{"formula": "the product complex of the gas-phase protolysis InFI2 + HI → InI3 + HF", "case": "singlet", "xc": "ωB97X-D3(BJ)", "relative entropy at 298 K and 1 bar (vs. separated reactants) [J/(mol K)]": -130.5, "Σq_Hirshfeld (atoms of reactant 1) [e]": -0.04}
{"formula": "intermediate in the gas-phase ligand-exchange reaction AlF3 + In(CH3)3 → Al(CH3)F2 + In(CH3)2F", "case": "spin singlet, original and newly formed bonds coexisting", "xc": "ωB97X-D3(BJ)", "relative entropy at 298 K and 1 bar (vs. separated reactants) [J/(mol K)]": -172.7, "Σq_Hirshfeld (atoms of reactant 1) [e]": -0.34}
{"formula": "the product complex of the gas-phase ligand exchange WH2Cl4 + SiH4 → WH3Cl3 + SiH3Cl", "case": "singlet", "xc": "ωB97X-D3(BJ) (ωB97X-V for some structures)", "relative entropy at 298 K and 1 bar (vs. separated reactants) [J/(mol K)]": -107.2}
{"formula": "Ti(CH3)Cl3···(CH3)3CNH2 reactant complex on the gas-phase protonolysis pathway to Ti((CH3)3CNH)Cl3 + CH4", "case": "spin multiplicity 1", "xc": "ωB97X-D3(BJ)", "relative entropy at 298 K and 1 bar (vs. separated reactants) [J/(mol K)]": -174.1, "Σq_Hirshfeld (atoms of reactant 1) [e]": -0.24}
{"formula": "precursor complex in the gas-phase ligand metathesis of HfF4 with SiH(CH3)3 giving HfHF3 and SiF(CH3)3", "case": "spin multiplicity 1", "xc": "ωB97X-D3(BJ)", "relative entropy at 298 K and 1 bar (vs. separated reactants) [J/(mol K)]": -133.1, "Σq_Hirshfeld (atoms of reactant 1) [e]": -0.17}
{"formula": "the reactant complex of the gas-phase ligand exchange SiH(N(CH3)2)3 + Zn(C2H5)2 → SiH(CH2CH3)(N(CH3)2)2 + Zn(N(CH3)2)(C2H5)", "case": "singlet", "xc": "ωB97X-D3(BJ)", "relative entropy at 298 K and 1 bar (vs. separated reactants) [J/(mol K)]": -200.3, "Σq_Hirshfeld (atoms of reactant 1) [e]": 0.20}
{"formula": "entrance-channel complex of the gas-phase ReCl5 + SiH3N(CH3)2 → Re(N(CH3)2)Cl4 + SiH3Cl exchange reaction", "case": "total spin 1", "xc": "ωB97X-D3(BJ)", "relative entropy at 298 K and 1 bar (vs. separated reactants) [J/(mol K)]": -195.3, "Σq_Hirshfeld (atoms of reactant 1) [e]": -0.17, "net spin population on the first reactant fragment": 1.97}
{"formula": "reactant complex (RC) of the protolysis InCl3(g) + CH3CH2OH(g) → In(CH3CH2O)Cl2(g) + HCl(g)", "case": "spin multiplicity 1", "xc": "ωB97X-D3(BJ)", "relative entropy at 298 K and 1 bar (vs. separated reactants) [J/(mol K)]": -149.6, "Σq_Hirshfeld (atoms of reactant 1) [e]": -0.25}
{"formula": "product complex of ZrCl4 + Al(N(CH3)2)3 = Zr(N(CH3)2)Cl3 + Al(N(CH3)2)2Cl (gas-phase ligand exchange)", "case": "spin multiplicity 1", "xc": "ωB97X-D3(BJ)", "relative entropy at 298 K and 1 bar (vs. separated reactants) [J/(mol K)]": -197.1, "r(Zr–N) for the extra bond linking the two reactants [Å]": 2.25, "Zr-N MBO (additional reactant–reactant bond)": 0.60, "Σq_Hirshfeld (atoms of reactant 1) [e]": -0.20}
{"formula": "reactant complex (RC) of the protolysis Al(CH3)2Cl(g) + PH3(g) → Al(CH3)(PH2)Cl(g) + CH4(g)", "case": "spin multiplicity 1", "xc": "ωB97X-D3(BJ)", "relative entropy at 298 K and 1 bar (vs. separated reactants) [J/(mol K)]": -142.0, "Σq_Hirshfeld (atoms of reactant 1) [e]": -0.29}
{"formula": "product complex of the gas-phase ligand exchange Zr(N(CH3)2)4 + Al(CH3)3 → Zr(N(CH3)2)3(CH3) + Al(N(CH3)2)(CH3)2", "case": "spin multiplicity 1", "xc": "ωB97X-D3(BJ)", "relative entropy at 298 K and 1 bar (vs. separated reactants) [J/(mol K)]": -238.0, "r(N–Al) for the extra bond linking the two reactants [Å]": 1.95, "N-Al MBO (additional reactant–reactant bond)": 0.54, "Σq_Hirshfeld (atoms of reactant 1) [e]": 0.24}
{"formula": "reactant complex of the gas-phase silylation Mo(N(CH3)2)4 + SiH2Cl2 → Mo(N(CH3)2)3(SiHCl2) + HN(CH3)2", "case": "spin multiplicity 1", "xc": "ωB97X-D3(BJ)", "relative entropy at 298 K and 1 bar (vs. separated reactants) [J/(mol K)]": -203.4, "r(Mo–Cl) for the extra bond linking the two reactants [Å]": 2.70, "Mo-Cl MBO (additional reactant–reactant bond)": 0.39, "r(N–Si) for the extra bond linking the two reactants [Å]": 1.97, "N-Si MBO (additional reactant–reactant bond)": 0.62, "Σq_Hirshfeld (atoms of reactant 1) [e]": 0.22}
{"formula": "exit-channel complex of the gas-phase WHF5 + AlH3 → WH2F4 + AlH2F ligand exchange", "case": "spin multiplicity 1", "xc": "ωB97X-D3(BJ)", "relative entropy at 298 K and 1 bar (vs. separated reactants) [J/(mol K)]": -161.3, "r(F–Al) for the extra bond linking the two reactants [Å]": 1.83, "F-Al MBO (additional reactant–reactant bond)": 0.59, "Σq_Hirshfeld (atoms of reactant 1) [e]": -0.10}
{"formula": "precursor complex in the gas-phase ligand metathesis of Hf(C2H5)2F2 with Zn(C2H5)2 giving Hf(C2H5)3F and Zn(C2H5)F", "case": "spin multiplicity 1", "xc": "ωB97X-D3(BJ)", "relative entropy at 298 K and 1 bar (vs. separated reactants) [J/(mol K)]": -208.3, "Σq_Hirshfeld (atoms of reactant 1) [e]": -0.17}
{"formula": "intermediate of the gas-phase ligand exchange Co(Me-amd)2 + AlCl3 → Co(Me-amd)Cl + Al(Me-amd)Cl2", "case": "quartet, with both the old and the new bonds; Me-amd: N,N'-dimethylacetamidinate", "xc": "ωB97X-D3(BJ)", "relative entropy at 298 K and 1 bar (vs. separated reactants) [J/(mol K)]": -196.2, "r(Co–Cl) for the extra bond linking the two reactants [Å]": 2.52, "Co-Cl MBO (additional reactant–reactant bond)": 0.33, "Σq_Hirshfeld (atoms of reactant 1) [e]": 0.13, "net spin population on the first reactant fragment": 2.92}
{"formula": "the reactant complex of the gas-phase protolysis ZrF4 + (CH3)2NNH2 → Zr(CH3N(CH3)NH)F3 + HF", "case": "singlet", "xc": "ωB97X-D3(BJ)", "relative entropy at 298 K and 1 bar (vs. separated reactants) [J/(mol K)]": -168.7, "Σq_Hirshfeld (atoms of reactant 1) [e]": -0.41}
{"formula": "intermediate in the gas-phase ligand-exchange reaction CuI + BCl3 → CuCl + BCl2I", "case": "spin singlet, original and newly formed bonds coexisting", "xc": "ωB97X-D3(BJ)", "relative entropy at 298 K and 1 bar (vs. separated reactants) [J/(mol K)]": -134.9, "Σq_Hirshfeld (atoms of reactant 1) [e]": 0.30}
{"formula": "product complex of the gas-phase oxygen transfer Rh(MeCp) + N2O → RhO(MeCp) + N2", "case": "total spin 1", "xc": "ωB97X-D3(BJ)", "relative entropy at 298 K and 1 bar (vs. separated reactants) [J/(mol K)]": -142.0, "r(Rh–N) for the extra bond linking the two reactants [Å]": 2.05, "Rh-N MBO (additional reactant–reactant bond)": 0.41, "Σq_Hirshfeld (atoms of reactant 1) [e]": 0.29, "net spin population on the first reactant fragment": 1.01}
{"formula": "the reactant complex of the gas-phase protolysis MoOCl3 + H2O2 → MoO(OOH)Cl2 + HCl", "case": "doublet", "xc": "ωB97X-D3(BJ)", "relative entropy at 298 K and 1 bar (vs. separated reactants) [J/(mol K)]": -175.2, "Σq_Hirshfeld (atoms of reactant 1) [e]": -0.14, "net spin population on the first reactant fragment": 0.99}
{"formula": "exit-channel complex of the gas-phase W(CH3)2F4 + Al(CH3)3 → W(CH3)3F3 + Al(CH3)2F ligand exchange", "case": "spin multiplicity 1", "xc": "ωB97X-D3(BJ)", "relative entropy at 298 K and 1 bar (vs. separated reactants) [J/(mol K)]": -211.5, "r(F–Al) for the extra bond linking the two reactants [Å]": 1.81, "F-Al MBO (additional reactant–reactant bond)": 0.58, "Σq_Hirshfeld (atoms of reactant 1) [e]": -0.01}
{"formula": "product complex of the gas-phase ligand exchange Ni(dmap)2 + AlH3 → NiH(dmap) + AlH2(dmap)", "case": "singlet; dmap: 1-dimethylamino-2-propoxide", "xc": "ωB97X-D3(BJ)", "remark": "spin-contaminated", "relative entropy at 298 K and 1 bar (vs. separated reactants) [J/(mol K)]": -158.8, "r(Ni–Al) for the extra bond linking the two reactants [Å]": 2.47, "Ni-Al MBO (additional reactant–reactant bond)": 0.31, "r(Ni–H) for the extra bond linking the two reactants [Å]": 1.51, "Ni-H MBO (additional reactant–reactant bond)": 0.60, "r(O–Al) for the extra bond linking the two reactants [Å]": 1.84}
{"formula": "product-side complex of the gas-phase protolysis Mo(N(CH3)2)4 + HCOOH = Mo(N(CH3)2)3(HCOO) + HN(CH3)2", "case": "spin multiplicity 1", "xc": "ωB97X-D3(BJ)", "relative entropy at 298 K and 1 bar (vs. separated reactants) [J/(mol K)]": -181.9, "Σq_Hirshfeld (atoms of reactant 1) [e]": 0.23}
{"formula": "intermediate in the gas-phase ligand-exchange reaction MoCl4 + Al(C2H5)3 → Mo(C2H5)Cl3 + Al(C2H5)2Cl", "case": "triplet spin state, new bonds formed and old bonds not yet broken", "xc": "ωB97X-D3(BJ) (ωB97X-V for some structures)", "relative entropy at 298 K and 1 bar (vs. separated reactants) [J/(mol K)]": -196.9}
{"formula": "product complex of the gas-phase abstraction Cu(iPr-amd) + NH2 → Cu(CH3CH(CH3)NC(CH3)NC(CH3)CH3) + NH3", "case": "doublet; iPr-amd: N,N'-diisopropylacetamidinate", "xc": "ωB97X-D3(BJ)", "relative entropy at 298 K and 1 bar (vs. separated reactants) [J/(mol K)]": -132.2, "r(Cu–N) for the extra bond linking the two reactants [Å]": 1.97, "Cu-N MBO (additional reactant–reactant bond)": 0.50, "Σq_Hirshfeld (atoms of reactant 1) [e]": -0.05, "net spin population on the first reactant fragment": 0.98}
{"formula": "the reactant complex of the gas-phase abstraction Sn(N(CH3)2)4 + CH3 → Sn(CH3NCH2)(N(CH3)2)3 + CH4", "case": "doublet", "xc": "ωB97X-D3(BJ)", "relative entropy at 298 K and 1 bar (vs. separated reactants) [J/(mol K)]": -95.2, "Σq_Hirshfeld (atoms of reactant 1) [e]": 0.01, "net spin population on the first reactant fragment": 0.02}
{"formula": "product complex of the gas-phase abstraction Ir(acac)(CO)2 + O → Ir(CH3C(O)CHC(CH2)O)(CO)2 + OH", "case": "triplet; acac: acetylacetonate", "xc": "ωB97X-D3(BJ)", "relative entropy at 298 K and 1 bar (vs. separated reactants) [J/(mol K)]": -108.7, "r(Ir–O) for the extra bond linking the two reactants [Å]": 2.10, "Ir-O MBO (additional reactant–reactant bond)": 0.71, "Σq_Hirshfeld (atoms of reactant 1) [e]": 0.40, "net spin population on the first reactant fragment": 1.74}
{"formula": "reactant complex (RC) of the protolysis InCl3(g) + HBr(g) → InBrCl2(g) + HCl(g)", "case": "spin multiplicity 1", "xc": "ωB97X-D3(BJ)", "relative entropy at 298 K and 1 bar (vs. separated reactants) [J/(mol K)]": -112.2, "Σq_Hirshfeld (atoms of reactant 1) [e]": -0.24}
{"formula": "reactant complex of the gas-phase abstraction Cu(P(CH3)3)(acac) + CH3 → Cu(P(CH2)(CH3)2)(acac) + CH4", "case": "doublet; acac: acetylacetonate", "xc": "ωB97X-D3(BJ)", "relative entropy at 298 K and 1 bar (vs. separated reactants) [J/(mol K)]": -146.2, "r(Cu–C) for the extra bond linking the two reactants [Å]": 1.99, "Cu-C MBO (additional reactant–reactant bond)": 0.89, "Σq_Hirshfeld (atoms of reactant 1) [e]": 0.28, "net spin population on the first reactant fragment": 0.74}
{"formula": "reactant complex of the gas-phase abstraction Ir(Me-amd)(CO)2 + Cl → Ir(CH3NC(CH2)NCH3)(CO)2 + HCl", "case": "doublet; Me-amd: N,N'-dimethylacetamidinate", "xc": "ωB97X-D3(BJ)", "relative entropy at 298 K and 1 bar (vs. separated reactants) [J/(mol K)]": -133.1, "r(Ir–Cl) for the extra bond linking the two reactants [Å]": 2.45, "Ir-Cl MBO (additional reactant–reactant bond)": 0.72, "Σq_Hirshfeld (atoms of reactant 1) [e]": 0.34, "net spin population on the first reactant fragment": 0.78}
{"formula": "reactant complex (RC) of the protolysis InF3(g) + PH3(g) → In(PH2)F2(g) + HF(g)", "case": "spin multiplicity 1", "xc": "ωB97X-D3(BJ)", "relative entropy at 298 K and 1 bar (vs. separated reactants) [J/(mol K)]": -130.3, "Σq_Hirshfeld (atoms of reactant 1) [e]": -0.38}
{"formula": "reactant complex of the gas-phase protolysis Cu(iPr-amd) + (CH3)2NNH2 → Cu(CH3N(CH3)NH) + HiPr-amd", "case": "singlet; HiPr-amd: N,N'-diisopropylacetamidine, iPr-amd: N,N'-diisopropylacetamidinate", "xc": "ωB97X-D3(BJ)", "relative entropy at 298 K and 1 bar (vs. separated reactants) [J/(mol K)]": -189.5, "Σq_Hirshfeld (atoms of reactant 1) [e]": -0.15}
{"formula": "the reactant complex of the gas-phase protolysis Ta(CH3O)3(OH)2 + H2O → Ta(CH3O)2(OH)3 + CH3OH", "case": "singlet", "xc": "ωB97X-D3(BJ)", "relative entropy at 298 K and 1 bar (vs. separated reactants) [J/(mol K)]": -148.9, "Σq_Hirshfeld (atoms of reactant 1) [e]": -0.16}